[DFT (r2SCAN)] La3BiO3 (C2/m): elastic constant (C44) = 38.8 GPa, elastic constant (C55) = 35.6 GPa, elastic constant (C66) = 34.5 GPa, elastic constant (C15) = 4.6 GPa, elastic constant (C25) = 2.3 GPa, elastic constant (C35) = -10.0 GPa
[r²SCAN+rVV10] C9H9N3O6RbS2V (P-1): elastic constant (C11) = 23.5 GPa, elastic constant (C12) = 13.1 GPa, elastic constant (C13) = 13.8 GPa, elastic constant (C22) = 25.8 GPa, elastic constant (C23) = 11.8 GPa, elastic constant (C33) = 38.4 GPa
[DFT (r2SCAN)] protoenstatite (MgSiO3): elastic constant (C11) = 242 GPa, elastic constant (C12) = 79.7 GPa, elastic constant (C13) = 59.7 GPa, elastic constant (C22) = 162 GPa, elastic constant (C23) = 68.9 GPa, elastic constant (C33) = 240 GPa
[DFT (r2SCAN)] PbSbO2Cl (Cmcm): elastic constant (C44) = 27.2 GPa, elastic constant (C55) = 15.7 GPa, elastic constant (C66) = 18.8 GPa